Calculated properties

crystal & space group & case & theory & remark & highest-frequency Γ mode without LO–TO splitting [cm⁻¹] \\
\hline
NaRhSe2 & R3m, #160 & - & PET-OMat-S (machine-learned potential) & without LO-TO splitting & 225 \\
RbVI3 & P6_3/mmc, #194 & on the lattice of CsVI3 & HSE06 & without LO-TO splitting & 225 \\